DFT results

With DFT (r2SCAN), we obtain for a (10-10) slab of CoTlCl3 (space group #194) (17.6 Å thick film) (remark: doubtful: the reference from which the result counts may be unsound) an E_surf of 0.0 J/m2. Calculations on a substitutional Au impurity at the Mg site in Mg2SrH6 (space group #123) (1 of 8 replaced) with DFT (r2SCAN) yield a cell length a of 3.738 Å, a lattice parameter c of 8.163 Å, an average nearest-neighbor distance at the 6-coordinate dopant site of 1.923 Å and a relative change in mean atomic volume of -0.105 %. With DFT (PBEsol), we obtain for a substitutional Zn impurity at the Pt site in fluorite-type Al2Pt (space group #225) (1 of 8 replaced) an average DOS within approximately ±0.4 eV of the Fermi level of 0.370 states/eV per atom. With DFT (LDA), we obtain for RuHf2Si2 (space group #127) an average DOS within approximately ±0.2 eV of the Fermi level of 0.343 states/eV per atom. With DFT (PBEsol), we obtain for a substitutional Si impurity at the P site in In3AgP2Te2 (space group #115) (1 of 8 replaced) an energy of substitution of 1.0 eV. Calculations on NiAl2O4 (space group I41/amd) with rev-vdW-DF2 yield an average DOS within approximately ±0.4 eV of the Fermi level of 0.433 states/eV per atom, a spin polarization near the Fermi level of -99.92 % and a maximum atom-resolved spin moment of 1.558 μB. With DFT (PBEsol), we obtain for a slab cut parallel to the (001) plane of IrBaAs2 (approximately 11 Å thick, indexed in the ordered unit cell, with Co on the outermost Ir sites) an average nearest-neighbor distance ⟨dNN⟩ of 2.629 Å, a distance between the outermost atomic planes of 9.061 Å and a substituent–host nearest-neighbor distance in the film of 2.292 Å. With v2-sregTM, we obtain for a (1 0 0) slab of IrCeGe3 (space group #107) (4.4 Å thick film) a magnetization M of 0.2 μB per atom. With HSE12s, we obtain for TaTlRa2O6 (space group #225) a computed minimum direct energy gap of 4.235 eV. Calculations on ZnPtBa (space group #194) with DFT (PBEsol) yield a K0 of 60 GPa. With revTPSS, we obtain for Al2CoLaMg (space group #123) an average DOS within approximately ±0.4 eV of the Fermi level of 0.405 states/eV per atom. Calculations on a substitutional Hg impurity at the Zn site in Zn2Ag2Ba (space group #139) (1 of 10 replaced) with DFT (PBEsol) yield an energy of substitution of -0.4 eV. Calculations on a (1 0 0) slab of SbAlTe3 (space group #2) (8.1 Å thick film) with DFT (LDA) yield an E_vac − E_CBM of 4.1 eV. Calculations on Zn2AgSc (space group #225) with PET-OMat-S (machine-learned potential) yield a V/N of 17 Å³ per atom. Calculations on a (1 1 0) slab of ordered W0.5Mo0.5Al (space group #99) (6.8 Å thick film) with HSE03+SOC yield an average DOS within approximately ±0.2 eV of the Fermi level of 0.558 states/eV per atom. With mBEEF, we obtain for a neutral La vacancy (next to 2 In and 10 La) in InLa7 (space group #225) (supercell of 32 atoms) an average DOS within approximately ±0.4 eV of the Fermi level of 1.426 states/eV per atom.